Within MACE-MPA-0 (machine-learned potential), a neutral C-site vacancy (V(C)) in TiNbCN in R3m (28-site supercell, all Δμ = 0 relative to the elemental phases) is found to have an energy of formation of 0.8 eV.
A neutral As-on-B antisite defect (As(B)) (site 9 of 9) in B12P6As3BiSb2 in Pm (24-site supercell, all Δμ = 0 relative to the elemental phases) was studied in rSCAN (remark: doubtful: it includes the strain energy of another functional's geometry), where its energy of formation equals 3.3 eV.
Within MACE-MPA-0+D3(BJ) (machine-learned potential), neutral interstitial Li (Li(i)) in ordered In0.125Ga0.875Se in P3m1 (48-site supercell, all Δμ = 0 relative to the elemental phases) is found to have an energy of formation of -1.4 eV.
A neutral Nb-site vacancy (V(Nb)) in niobium tungsten carbide NbWC2 in P-6m2 (32-site supercell, all Δμ = 0 relative to the elemental phases) was studied in DFT-PBEsol, where its energy of formation equals 4.4 eV.